First-principles data

| crystal | space group | system | method | result |
|---|---|---|---|---|
| Ga7NP3Sb3 | R3m | - | PET-OMat-S (machine-learned potential) | softest optical mode frequency at q = 0 (negative if unstable) 28.03 cm-1 |
| EuIr3B2 (europium iridium boride) | P6/mmm | - | PET-OMat-S (machine-learned potential) | softest optical mode frequency at q = 0 (negative if unstable) 91.15 cm-1 |
| MgIrAgAl | F-43m | on the lattice of MgIrRhAl | r²SCAN | softest optical mode frequency at q = 0 (negative if unstable) 146.5 cm-1; electron-phonon coupling parameter 0.218; electronic mean free path ℓ at 300 K 25.33 nm |
| Mg2CdZnS4 | P-42m | - | PBEsol+U | softest optical mode frequency at q = 0 (negative if unstable) 67.44 cm-1; average ε∞ 5.034; n_avg (long-wavelength limit, mean over directions) 2.244; birefringence Δn (ne − no) -0.031 |